PET-OMat-S (machine-learned potential) predicts that ordered Mg0.5Zn1.5Pd in P6/mmm, #191 (remark: without LO-TO splitting) has a highest-frequency Γ mode without LO–TO splitting of 271 cm-1.